DFT results

When an O atom (bonded to 2 In and 2 Zn at 1.91 to 2.56 Å) in non-crystalline InGaZnO<sub>4</sub> formed by cooling at 3 kelvin per picosecond (pristine, quenched model 2) is calculated with LAK on r2SCAN geometries (remark: such values missed their lab check; a learned potential made the glass; the sign means little, as η is near 1), the nuclear quadrupole coupling constant C_Q of ¹⁷O is 3.23 MHz.